Computed values

* zinc-blende ZnS(110) at 1 ML H₂S (one per top Zn), a third of it split into SH and H, surface S atom (bonded to Zn, and to Si of the adsorbate; accepting 2 H bonds from S; 0.2 Å below the adsorbate-free surface's top heavy atom) beside the adsorbed product of the step S-H* + Si2Cl6 → S-Si(SiCl3)Cl2* + HCl (SiCl3 = trichlorosilyl), surface coverage 0.82 nm⁻²: r2SCAN ΔSCF on r2SCAN+rVV10 geometries (remark: its lab check passed, but had no case like this; the surface is metastable, as it has a lower form; the product may have lower forms) EB(S 2p3/2) (adsorbate-free surface E_vac = 0, calibrated to one experimental line) 166.53 eV, ΔBE(S 2p3/2) vs. the substrate peak 0.16 eV, initial-state contribution to the S 2p3/2 core-level shift relative to the substrate peak -0.24 eV, final-state contribution to the S 2p3/2 core-level shift relative to the substrate peak 0.40 eV
* single Au adatom at a close-packed step of fcc Co(100): RPBE (remark: the same calculation in r2SCAN+rVV10 missed its lab check on barriers) migration barrier on the upper terrace, by hopping 0.348 eV, diffusion barrier for hopping along the lower step edge 0.161 eV, energy barrier for an adatom at the upper step edge to hop down to the lower terrace 0.485 eV, Ehrlich–Schwoebel barrier for hopping (step-descent saddle energy minus terrace saddle energy) 0.100 eV, exchange barrier for interlayer transport down the step, measured from the upper-edge site 0.975 eV, Ehrlich–Schwöbel barrier via atomic exchange (saddle-point energy at the step minus that on the terrace) 0.590 eV
* HfSiO4 in I41/amd, Al on Si's site next to N on O's site, charge +1, spin 1/2, about C1 symmetry, nucleus: Hf with 7 O at 2.01 to 2.43 Å and 1 N at 2.15 Å, 2.15 Å from the atom with the most spin: r2SCAN on HSE06 geometries (remark: this charge is never the stable one) net spin within the atom's Voronoi cell -0.009 electrons
* hydroxylated α-cristobalite SiO₂(101) (single silanols, 4.9 OH/nm²), Mn atom (in C3MnO3; bonded to 3 C, and to 2 O of the surface) of the adsorbed product of the step O-H* + Mn(MeCp)(CO)3 → O-Mn(CO)3* + MeCpH, surface coverage 0.61 nm⁻²: r2SCAN on r2SCAN+rVV10 geometries (remark: the product may have lower forms) ground-state Bader charge of Mn 1.21 e, Bader charge of Mn with the core hole (hole charge included) 1.12 e, number of electrons gained by the adsorbate on core-hole formation from Bader analysis, which overestimates the charge transfer 0.28